Computed values

NbW3Se8 in P-6m2 | rev-vdW-DF2 | volume per atom 20.9 Å^3/atom
trigonal Al6P2As3Sb in P3m1 | r²SCAN | E_form -0.25 eV atom⁻¹
monoclinic TiZrHf2O8 in Pm | PBEsol | E_form -3.47 eV atom⁻¹
hexagonal SnCdW6Se6 in P-6 | PET-OMat-S (machine-learned potential) | GH 21.32 GPa | Young's modulus (Voigt–Reuss–Hill average) 54.87 GPa | second-order elastic constant C11 42.54 GPa | second-order elastic constant C12 21.40 GPa | second-order elastic constant C13 28.32 GPa | second-order elastic constant C33 244.9 GPa